First-principles data

Q: What does r²SCAN give for $\mathrm{Be_{Al}}$–$\mathrm{V_{Al}}$ in w-aluminium nitride (net spin 0 μB at charge -2 and 1 μB at charge -3) (remark: the spin is unsure; may be a broken-symmetry spin state; the pair isn't bound at some charges; the carrier's state changes on the way, so the curve is extrapolated; from an extrapolated curve; such barriers missed their lab check, and real ones can be far lower)?
A: The classical electron-capture energy barrier from the crossing of the configuration-coordinate curves, initial charge -2 is 1.49 eV.

Task: estimate the HISS result for Mg on Hf's site next to interstitial H in monoclinic HfO2 [P21/c] (net spin 1 μB at charge 0 and 0 μB at charge -1) (remark: one charge is never the lowest (negative U); such barriers missed their lab check, and real ones can be far lower).
Answer: classical electron-capture energy barrier from the crossing of the configuration-coordinate curves, initial charge 0 2.13 eV

Task: estimate the HSE06 result for $\mathrm{Ge_{Si}}$–$\mathrm{H_{i}}$ in beta-trisilicon tetranitride (net spin 0 μB at charge +1 and 1 μB at charge 0) (remark: it has rearranged away from the named sites; one charge is never the lowest (negative U); one vibration describes it poorly; from an extrapolated curve; such barriers missed their lab check, and real ones can be far lower).
Answer: classical electron-capture energy barrier from the crossing of the configuration-coordinate curves, initial charge +1 0.64 eV, E$_b$ (Marcus), electron capture, q = +1 0.11 eV and Marcus barrier height for hole trapping at the defect with charge 0 0.02 eV

Task: estimate the HISS result for the $\mathrm{Tc_{In}}$ defect in bixbyite diindium trioxide (on the In site with 6 O neighbours at a mean 2.19 Å, net spin 2 μB at charge +2 and 3 μB at charge +1, in a metastable form at charge +1) (remark: the host also self-traps holes; such barriers missed their lab check, and real ones can be far lower).
Answer: classical thermal barrier for hole capture from the 1D configuration-coordinate model, starting charge state +1 0.09 eV and Marcus barrier height for hole trapping at the defect with charge +1 0.05 eV

Task: estimate the r²SCAN result for the $\mathrm{C_{O}}$ defect in tetragonal rutile tin(IV) oxide (net spin 0 μB at charge +4 and 1 μB at charge +3, in a metastable form at charge +4 and +3) (remark: it has rearranged away from the named sites; one charge is never the lowest (negative U); the same atoms are lower as another defect; from an extrapolated curve; such barriers missed their lab check, and real ones can be far lower).
Answer: classical electron-capture energy barrier from the crossing of the configuration-coordinate curves, initial charge +4 0.03 eV, E$_b$ (Marcus), electron capture, q = +4 0.03 eV and Marcus barrier height for hole trapping at the defect with charge +3 0.02 eV

Task: estimate the HSE06 result for the $\mathrm{Au_{Ti}}$ defect in tetragonal strontium titanium trioxide (net spin 0 μB at charge +1 and 1 μB at charge 0) (remark: one charge is never the lowest (negative U); the carrier changes its orbital on the way; depends on the cell's size; may include a distortion of the host itself; from an extrapolated curve; such barriers missed their lab check, and real ones can be far lower).
Answer: classical electron-capture energy barrier from the crossing of the configuration-coordinate curves, initial charge +1 0.00 eV

Task: estimate the r²SCAN result for $\mathrm{As_{Si}}$–$\mathrm{H_{i}}$ in 4H-carborundum [P6$_3$mc] (on the hexagonal site of Si, net spin 0 μB at charge +2 and 1 μB at charge +1, in a metastable form at charge +1) (remark: a lower electronic state was found; one charge is never the lowest (negative U); the pair isn't bound at some charges; one vibration describes it poorly; such barriers missed their lab check, and real ones can be far lower).
Answer: classical thermal barrier for hole capture from the 1D configuration-coordinate model, starting charge state +1 0.19 eV

Task: estimate the HSE06 result for Mo on In's site in zinc-blende InP [F-43m] (net spin 2 μB at charge +1 and 1 μB at charge 0) (remark: such barriers missed their lab check, and real ones can be far lower).
Answer: classical electron-capture energy barrier from the crossing of the configuration-coordinate curves, initial charge +1 0.11 eV, E$_b$ (Marcus), electron capture, q = +1 0.11 eV and Marcus barrier height for hole trapping at the defect with charge 0 2.36 eV